{"compound": "(101)-oriented α-cristobalite SiO2 with a single-silanol surface concentration of 4.9 × 10¹⁴ cm⁻²", "system": "N atom (in C4H14N3Zr; bonded to 2 C and Zr; one of 2 alike) of the adsorbed product of the step O-Zr(NMe2)3* + NH3 → O-Zr(NH2)(NMe2)2* + HNMe2 (earlier: Zr(NMe2)4 binds at O-H and loses NMe2 as HNMe2), coverage 0.61 per nm²", "method": "r2SCAN+rVV10", "remark": "the product may have lower forms", "shortest N–C bond [Å]": 1.44, "max. N-C bond distance [Å]": 1.45, "interatomic distance between bonded N and Zr atoms [Å]": 2.03, "vertical offset Δz from the highest non-H atom of the pre-adsorption surface [Å]": 2.7}
{"compound": "hydroxylated (-111) surface of monoclinic HfO2 with 2.3 terminal and 2.3 bridging OH groups per nm²", "system": "N atom (in C6H18HfN3O3; bonded to 2 C and Hf, and to Hf of the surface; one of 2 alike) of the adsorbed product of the step O-Hf(NMe2)3* + O3 → O-Hf(NMe2)2(NMeCH2-OOOH)* (earlier: Hf(NMe2)4 binds at O-H and loses NMe2 as HNMe2), coverage 0.76 per nm²", "method": "r2SCAN+rVV10", "remark": "the product may have lower forms", "shortest N–C bond [Å]": 1.47, "max. N-C bond distance [Å]": 1.49, "interatomic distance between bonded N and Hf atoms [Å]": 2.18, "d(N–Hf_surf) [Å]": 2.37, "vertical offset Δz from the highest non-H atom of the pre-adsorption surface [Å]": 0.7}
{"compound": "adsorbate-free Ru (0001) facet", "system": "N atom (bonded to 2 C and Hf) of intact adsorbed Hf(NMe2)4, coverage 0.99 per nm²", "method": "r2SCAN+rVV10", "shortest N–C bond [Å]": 1.44, "max. N-C bond distance [Å]": 1.45, "interatomic distance between bonded N and Hf atoms [Å]": 2.09, "vertical offset Δz from the highest non-H atom of the pre-adsorption surface [Å]": 4.6}